Simulation summary

A neutral O interstitial in Ga5N2As3 (C2) (30-atom cell, from the pure elements) was studied in GGA-PBEsol, where its defect formation enthalpy ΔH_f equals -1.17 eV. Within GGA-PBEsol, a neutral V_Pd center in Zr₄RuPd (P4/mmm) (24-atom host supercell) is found to have an electronic density of states near the Fermi level (within about 0.4 eV) of 0.877 states/eV per atom. Within HSE, a Pb_Al center (site 2 of 3) in In₃Al₃P₅Sb (P3m1) (1/12 substitution) (remark: doubtful: it includes the strain energy of another functional's geometry) is found to have an energy of substitution of 1.95 eV. Within DFT-LDA, a (0001) film of MgGa2 (about 10 Å thick) (remark: doubtful) is found to have an electronic density of states near the Fermi level (within about 0.2 eV) of 0.422 states/eV per atom. Ti3InAl2 (P4/mmm) was studied in r²SCAN, where its V/N equals 17.0 Å^3/atom. A neutral Pt_Ru center in TaRuPt₂ (P4/mmm) (32-atom host supercell) was studied in r²SCAN, where its electronic density of states near the Fermi level (within about 0.4 eV) equals 0.460 states/eV per atom. A Co_Bi center in Bi₂Si₃O₉ (P6₃/m) (1/4 substitution) was studied in r²SCAN, where its total spin magnetic moment of the cell equals 4.001 μB and its largest local magnetic moment (spin contribution) equals 2.999 μB. Within r²SCAN, Zr substituting for Ti in TiMnCu4In2 (P4/mmm) (1 in 4) is found to have an energy of substitution of -0.28 eV. Within GGA-PBEsol, Zr₃Nb₃Au₂ (R32) is found to have a V/N of 18.7 Å^3/atom. Au substituting for Ir in LaTa2Ir2 (I4/mmm) (1 in 10) was studied in optB88-vdW, where its electronic density of states near the Fermi level (within about 0.4 eV) equals 0.687 states/eV per atom. Within GGA-PBEsol, a (100)-oriented TiPt₂Cu surface (I4/mmm) (d_slab = 7.8 Å) is found to have a γ_surf of 2.63 J m-2. a (110)-oriented FeCoPt₂ surface (Pmmm) (d_slab = 6.5 Å) was studied in GGA-PBEsol, where its electron work function equals 5.24 eV. Within HSE, W substituting for Si in Nb5Si3 (P63/mcm) (8.33% W) is found to have an electronic density of states near the Fermi level (within about 0.4 eV) of 0.453 states/eV per atom. An In_Bi center in Ca₄Bi₂Sb (I4̄2d) (1/8 substitution) was studied in HSE, where its electronic density of states near the Fermi level (within about 0.4 eV) equals 0.094 states/eV per atom. A (100) film of Ba3Al2GeSi (about 11 Å thick (on the ordered crystal's own axes), with Mg for the outermost Al) was studied in GGA-PBEsol, where its electronic density of states near the Fermi level (within about 0.2 eV) equals 0.748 states/eV per atom. Measurements on CaGeO3 (P-1) find a formation enthalpy of -1285.3 kJ/mol (triclinic, 298 K). CaGeO3 wollastonite (P-1) was studied in r2SCAN+rVV10, where its formation enthalpy equals -2.57 eV per atom. Cs₆GaBAs₄ (C2) was studied in r²SCAN, where its average distance from B to its 2 nearest neighbors equals 1.878 Å and its average distance from Ga to its 2 nearest neighbors equals 2.225 Å. Within r²SCAN, Cs4KLiFe2F12 (R-3m) is found to have a lattice parameter along the a axis of 6.336 Å and a unit-cell parameter c of 30.88 Å. Within HSE, a Ru_Pd center in PdCoO₂ delafossite (1/7 substitution) (remark: doubtful: differences from other cells or methods may come from unequal k-meshes, smearings or other settings) is found to have a largest local magnetic moment (spin contribution) of 1.523 μB. An In_Pb center (site 2 of 2) in Pb₂ZrTiO₆ (R3m) (1/8 substitution) was studied in GGA-PBEsol, where its calculated energy gap between occupied and unoccupied states equals 0.097 eV. A neutral Co_Mo center in TaMoCo₄ (C2/m) (36-atom simulation cell, with respect to the elemental phases) was studied in GGA-PBEsol (remark: doubtful: it relaxed to a cell whose proportions differ from the given one's by over 8%), where its defect formation enthalpy ΔH_f equals 0.49 eV. Within WC, a (110)-oriented GaSn₂Bi surface (I4̄2d) (d_slab = 9.1 Å) is found to have an electron work function of 4.04 eV. Within PET-OMAD-S (machine-learned potential), TiV₃ (Cmcm) (remark: without LO-TO splitting) is found to have a highest Γ-point phonon frequency of 271 cm^-1. a (001)-oriented CsAlSe₂ surface (C2/c) (d_slab = 5.5 Å) was studied in HSEsol, where its calculated E_gap equals 3.45 eV.